InSb (F-43m) with S on 6.25% of the Sb sites (9.0×10²⁰ cm⁻³), periodic array of neutral dopants, at the undoped r2SCAN+rVV10 lattice, no spin-orbit coupling / LAK on r2SCAN geometries (remark: the same calculation in HSE06 missed its lab check; the sampled k-points may miss some valleys) / blue shift of the absorption edge of the undoped host at the same electron concentration in jellium 1.058 eV / optical effective mass m*$_{opt}$ of the dopant-free host with as many extra electrons and a uniform neutralizing background 0.209 m_0 / unscreened plasma frequency of the undoped host with the same number of electrons in a jellium background 2.44 eV
normal-density amorphous SiO$_2$ generated by bond switching, reaction Si-O + HBr → Si-Br + H-O of one molecule with one Si-O bond, mean of representative bonds, n = 3 / r2SCAN on r2SCAN+rVV10 geometries (remark: the same calculation in r2SCAN+rVV10 missed its lab check on reaction energies; the glass is a bond-switching model; at some sites the attacked bond doesn't fully break) / product-state energy with the free molecule plus empty glass as the zero of energy (negative = more stable) 1.81 eV